| Crystal | Space group | Functional | Result |
|---|---|---|---|
| ZrRuB₄ (zirconium ruthenium boride) | Cmmm, #65 | DFT (r2SCAN) | permittivity at 633 nm (ε1) 3.6; permittivity at 633 nm (ε2) 21 |
| C₃₂H₂₂F₁₀N₂O₆ | P1̄, #2 | r²SCAN+rVV10 shifted to the HSE06 gap | refractive index at 589 nm (at 19° from a) 1.48; refractive index at 589 nm (at 32° from c) 1.89; refractive index at 589 nm (at 39° from b) 2.00 |
| AgHg₂GaTe₄ (silver mercury gallium telluride) | I4̄2m, #121 | r²SCAN+rVV10 | mean Bader charge (Ag) 0.15 e; mean Bader charge (Hg) 0.17 e; mean Bader charge (Ga) 0.71 e; mean Bader charge (Te) -0.30 e |
| Sr2Ag3Zn | Fmmm | DFT (r2SCAN) | nearest neighbours (Ag–Zn) 2.62 Å; nearest neighbours (Sr–Ag) 3.38 Å |
| NdNi2Sb2 | I4/mmm | DFT (r2SCAN) | quadrupole coupling size (Sb) 272 MHz; highest NQR line (Sb) 81.6 MHz |
| Pd₃NiZrHf₂As₄ | Pm, #6 | DFT (r2SCAN) | plasma frequency 0.98 eV; rms Fermi velocity 2.82 ×10⁵ m/s; resistivity times mean free path 154 ×10⁻¹⁶ Ω m²; lowest plasma frequency 0.70 eV; highest plasma frequency 1.12 eV; resistivity times mean free path along best axis 107 ×10⁻¹⁶ Ω m² |
| Na₂PbHf₃O₈ (sodium lead hafnium oxide) | R3m, #160 | DFT (r2SCAN) | mean Bader charge (Na) 0.89 e; mean Bader charge (Pb) 1.35 e; mean Bader charge (Hf) 2.67 e; mean Bader charge (O) -1.39 e |
| Y3IrAl3Sn2 | P-62m | DFT (r2SCAN) | mean Bader charge (Y) 1.59 e; mean Bader charge (Ir) -4.13 e; mean Bader charge (Al) 1.16 e; mean Bader charge (Sn) -2.07 e |
| K₂MoO₆Se | P2₁/c, #14 | DFT (r2SCAN) | energy above hull 0.0 meV/atom; cohesive energy 4.54 eV/atom; density 3.54 g/cm³ |
| Ti3GaC | C2/m | DFT (r2SCAN) | colour CIELAB (L*) 74; colour CIELAB (a*) 0.00; colour CIELAB (b*) 3; colour CIELAB (C*) 3 |
| LiZrPt | Cmcm | DFT (r2SCAN) | interband ε2 (0.5 eV) 36; interband ε2 (0.75 eV) 30; interband ε2 (1 eV) 33; interband ε2 (1.25 eV) 28; interband ε2 (1.5 eV) 25; interband ε2 (2 eV) 13 |
| BiSnMoO₆ (bismuth tin molybdenum oxide) | P4₂nm, #102 | r²SCAN+U | site moments (Mo) 0.54 μB |
| Au₆InGe₂ (gold indium germanide) | C2/m, #12 | DFT (r2SCAN) | interband ε2 (3 eV) 8.5; interband ε2 (5 eV) 4.8 |
| ZnNiPdO₄ (zinc nickel palladium oxide) | Imma, #74 | r²SCAN+U shifted to the HSE06 gap | calculated onset above band gap 0.78 eV; onset of direct absorption at 10 per μm 2.90 eV; direct absorption at 589 nm 2.5 per μm; efficiency of an ideal solar cell 0.5 μm thick by direct absorption 12.8 % |
| CsCl-type uranium monobismuthide | - | r²SCAN+rVV10 | reflectance (450 nm) 42 %; reflectance (550 nm) 53 %; reflectance (633 nm) 49 %; reflectance (650 nm) 48 % |
| Cu₂IrO₅ (copper iridium oxide) | C2/c, #15 | hybrid DFT (HSE06) | mean electron mass 1.60 electron masses |